PBEsol ΔSCF on r²SCAN+rVV10 geometries gives a surface Pt atom (bonded to 9 Pt, and to N of the adsorbate; 0.4 Å above the adsorbate-free surface's top heavy atom; one of 3 alike) beside intact adsorbed HfCp(NMe2)3 on pristine Pt(111) (surface coverage 0.94 nm⁻²) (remark: its lab check passed, but had no case like this) an E$_B$(Pt 4f7/2) (E$_F$ = 0, calibrated to one experimental line) of 71.41 eV and a Pt 4f7/2 chemical shift referenced to the substrate's own Pt 4f7/2 line of 0.35 eV.